compound & space group & system & functional & remark & result \\
\hline
orthorhombic ZnIn2GeN4 & Pmn21 & - & DFT (r2SCAN) & - & energy of formation -0.19 eV/atom \\
tetragonal K3Mg2F7 & I4/mmm & - & a search for hops corrected in HSE06 (with a learned potential, which alone relaxed some or all structures) & - & migration barrier for F by vacancies along the easiest path, by HSE06 0.379 eV \\
tetragonal AgCuCdSiS4 & I-4 & - & r2SCAN+rVV10 & - & elongation of the equilibrium shape 1; flatness of the equilibrium shape 1.34; share of the equilibrium shape on its main form of face 25 %; mean surface energy of the equilibrium shape 0.66 J/m²; formation energy of a 5 nm particle -0.485 eV per atom; sphericity of the equilibrium shape 0.948 \\
rhombohedral NiGeF6 & R-3 & - & r2SCAN+U & - & bulk modulus 41 GPa \\
orthorhombic BiSc6S4 & Cmcm & (131) face & r2SCAN+rVV10 & perhaps lowered by a distortion & surface energy 1.01 J/m2 \\
monoclinic SrCaMgSi2O7 & P21 & - & DFT (r2SCAN) & - & electronic permittivity by r2SCAN 2.74 \\
CaAgBi & P63mc & - & r2SCAN+rVV10 & without spin-orbit coupling & calculated band gap 0.09 eV \\
cubic calcium dodecaboride & Fm-3m & (100) face & r2SCAN+rVV10 & - & surface energy 2.63 J/m2 \\
triclinic AuW23N48 & P1 & - & DFT (r2SCAN) & the magnetic order is undecided & net moment 0.04 μB/atom \\
Ti3NiZn2 & P-3m1 & - & r2SCAN+rVV10 & - & bulk modulus 139 GPa \\
rhombohedral Zn3ScGaO6 & R3m & - & hybrid DFT (HSE06) & - & calculated band gap 3.39 eV \\
tetragonal Hf2ZnSb3 & P-4m2 & - & DFT (r2SCAN) & - & density 9.86 g/cm³; energy above competing phases 0 meV/atom; cohesive energy 4.09 eV/atom; states at Fermi level 0.45 per eV per atom \\
Ca3C3Cl2 & Cmcm & - & DFT (r2SCAN) & - & energy of formation -1.25 eV/atom \\
monoclinic TlHP2O7 & P21/c & - & r2SCAN+rVV10 & - & density 4.53 g/cm³; energy above competing phases -3 meV/atom; cohesive energy 4.75 eV/atom \\
GeSiS4 & I-4 & - & DFT (r2SCAN) & - & shear modulus 19 GPa; Young's modulus 46 GPa \\
ScTaN2 & P63/mmc & - & hybrid DFT (HSE06) & - & calculated least direct gap 0.34 eV; density 9.92 g/cm³; energy above competing phases -92 meV/atom \\
tetragonal Mg2Pt5Si3 & P4/mbm & - & r2SCAN+rVV10 & - & energy of formation -0.62 eV/atom \\
trigonal NaBiGeTe3 & P3m1 & - & hybrid DFT (HSE06) & - & calculated band gap 1.36 eV \\
pyrite-type MgSe2 & Pa-3 & - & r2SCAN+rVV10 & - & calculated band gap 2.05 eV \\
trigonal Bi2SbSe3 & P-3m1 & - & r2SCAN+rVV10 & - & elongation of the equilibrium shape 1; flatness of the equilibrium shape 3.37; share of the equilibrium shape on its main form of face 61 %; mean surface energy of the equilibrium shape 0.31 J/m²; formation energy of a 5 nm particle -0.267 eV per atom; sphericity of the equilibrium shape 0.73 \\
cubic Gd3ZnO & Pm-3m & - & DFT (r2SCAN) & - & elongation of the equilibrium shape 1; flatness of the equilibrium shape 1; mean surface energy of the equilibrium shape 1.004 J/m²; formation energy of a 5 nm particle -1.139 eV per atom; sphericity of the equilibrium shape 0.97 \\
orthorhombic MgGa2SnN4 & Pmn21 & - & r2SCAN+rVV10 & - & shear modulus 84 GPa; Young's modulus 216 GPa \\
orthorhombic Co3Pd5 & Cmmm & - & DFT (r2SCAN) & - & net moment 0.96 μB/atom \\
cubic Ni6CuAl & Fm-3m & - & DFT (r2SCAN) & - & energy of formation -0.16 eV/atom \\
Sr23PdNb4O32 & Cm & - & DFT (r2SCAN) & - & net moment 0.00 μB/atom \\
MnBe2Si & R3m & (11-20) surface & DFT (r2SCAN) & - & surface energy 1.38 J/m2 \\
trigonal ordered Mg0.5Zn0.5O & P3m1 & - & DFT (r2SCAN) & - & bulk modulus 137 GPa \\
orthorhombic SrCaAuN & Cmcm & - & DFT (r2SCAN) & - & density 6.50 g/cm³; energy above competing phases -21 meV/atom; cohesive energy 3.89 eV/atom; states at Fermi level 0.09 per eV per atom \\
triclinic Ca12IrV7O32 & P1 & - & DFT (r2SCAN) & - & calculated band gap 1.45 eV \\
monoclinic Hf6C5N & C2/m & dilute Sr solute & DFT (r2SCAN) & - & heat of solution of Sr on Hf's site 3.43 eV; heat of solution of Sr on Hf's site at saturation 3.72 eV; change of volume by one atom of Sr on Hf's site 10.5 Å³ \\
triclinic Mg2MnWO6 & P-1 & - & DFT (r2SCAN) & - & shear modulus 63 GPa; Young's modulus 164 GPa \\
Zr3GaC & Cmcm & (130) surface, slab: large & BEEF-vdW, on RPBE's structures & - & adsorption energy of H by BEEF-vdW -1.06 eV \\